Calculated properties

HSE06-D3(BJ)//r2SCAN+rVV10 run on α-cristobalite SiO2(101) with 4.9 single silanols per nm², reaction O-GaMe2* + tBuOH → O-GaMe(OtBu)* + CH4 (co-reactant's ligand exchange; following O-H* + GaMe3 → O-GaMe2* + CH4; the grafted Ga is bonded to one O and one OH of the surface), 1.63 nm² cell finished: energy of the slab's lowest unoccupied state relative to the vacuum level after reaction and removal of any gas-phase product = -1.01 eV